Simulation summary

Compound; Case; Method; Remark; Depth of the projectile (at 1.3 fs) [Å]; Depth of the projectile (at 11.8 fs) [Å]; Depth of the projectile (at 22.3 fs) [Å]; Depth of the projectile (at 34.3 fs) [Å]; Depth of the projectile (at 37.3 fs) [Å]; Depth of the projectile (at 47.8 fs) [Å]
amorphous SiO2 with a free OH surface concentration of 1.4 × 10¹⁴ cm⁻²; one impact of a neutral 25 eV Xe atom, incidence: normal, impact parameters: 0.34 Å (O, 0.6 Å deep) and 1.46 Å (Si, 1.2 Å deep), slab temperature: 0 K, depth origin: topmost host atom, positive downward; r²SCAN molecular dynamics; "one trajectory, not a mean; a learned potential made the glass"; -3.08; -2.44; -1.81; -1.13; -0.97; -0.49